Simulation summary

1. TlSrO₆I in P312, under uniaxial strain of -2% in the [11̄00] direction: HSE06 lattice parameter a 5.439 Å, unit-cell edge length c 5.264 Å, mass density 6.244 g cm⁻³, average distance from each atom to its closest neighbor 1.985 Å, shortest I–neighbor distance in the first coordination shell 1.868 Å, longest I bond length in the first coordination shell 1.879 Å
2. Al₃Ir₇ in C2/m, under biaxial strain of -1% in the (010) plane: r2SCAN lattice parameter a 13.30 Å, cell parameter along the b axis 4.133 Å, unit-cell edge length c 5.209 Å, mass density 17.14 g cm⁻³, average distance from each atom to its closest neighbor 2.516 Å, shortest Ir–neighbor distance in the first coordination shell 2.492 Å
3. AuIr₂Lu₂YMg₃ in Amm2: r2SCAN lattice parameter a 4.003 Å, cell parameter along the b axis 12.64 Å, unit-cell edge length c 7.260 Å, mass density 9.878 g cm⁻³, average distance from each atom to its closest neighbor 2.801 Å
4. 3R-WS2 in R3m: HSE06+D3 lattice parameter a 3.144 Å, unit-cell edge length c 18.93 Å, mass density 7.622 g cm⁻³, average distance from each atom to its closest neighbor 2.391 Å, shortest W–neighbor distance in the first coordination shell 2.391 Å, longest W bond length in the first coordination shell 2.391 Å; vs lab value: a = 3.16, c = 18.45 Å (3R), density 7.73 g/cm³ (3R)
5. Ba2Bi2O7 in Imma: r2SCAN lattice parameter a 8.023 Å, cell parameter along the b axis 11.05 Å, unit-cell edge length c 8.182 Å, mass density 7.366 g cm⁻³, average distance from each atom to its closest neighbor 2.187 Å
6. TaPt2Se4STe in Cm: r2SCAN lattice parameter a 14.21 Å, cell parameter along the b axis 3.636 Å, unit-cell edge length c 8.587 Å, mass density 8.213 g cm⁻³, average distance from each atom to its closest neighbor 2.506 Å, lattice parameter β (conventional cell) 107.5 °
7. VMn₃Ag₃S₈ in R3̄m, under biaxial strain of +1.5% in the (0001) plane: PBEsol lattice parameter a 6.863 Å, unit-cell edge length c 18.92 Å, mass density 5.136 g cm⁻³, average distance from each atom to its closest neighbor 2.447 Å, shortest V–neighbor distance in the first coordination shell 2.388 Å, longest V bond length in the first coordination shell 2.388 Å
8. Zr3TaC2N2 in R-3m, +1% biaxial strain in the (0001) plane: r2SCAN lattice parameter a 3.275 Å, unit-cell edge length c 31.57 Å, mass density 8.608 g cm⁻³, average distance from each atom to its closest neighbor 2.287 Å, shortest Zr–neighbor distance in the first coordination shell 2.294 Å, longest Zr bond length in the first coordination shell 2.346 Å
9. Ru₂La₂MgLiSi₄ in C222, under biaxial strain of -1.5% in the (001) plane: r2SCAN lattice parameter a 5.859 Å, cell parameter along the b axis 10.27 Å, unit-cell edge length c 6.024 Å, mass density 5.716 g cm⁻³, average distance from each atom to its closest neighbor 2.588 Å, shortest Mg–neighbor distance in the first coordination shell 2.531 Å
10. Ni₂PdPt₂Fe₂ in C2/m, under uniaxial strain of +0.5% in the [001] direction: PBEsol lattice parameter a 8.180 Å, cell parameter along the b axis 3.726 Å, unit-cell edge length c 5.940 Å, mass density 13.48 g cm⁻³, average distance from each atom to its closest neighbor 2.554 Å, shortest Pd–neighbor distance in the first coordination shell 2.598 Å
11. ZnCuAgSiTe₄ in I4̄: PBEsol lattice parameter a 6.037 Å, unit-cell edge length c 12.08 Å, mass density 5.848 g cm⁻³, average distance from each atom to its closest neighbor 2.574 Å
12. Ir₄MnLa₂As₃ in P4̄m2: PBEsol (remark: not the ground state) lattice parameter a 4.189 Å, unit-cell edge length c 10.20 Å, mass density 12.30 g cm⁻³, average distance from each atom to its closest neighbor 2.604 Å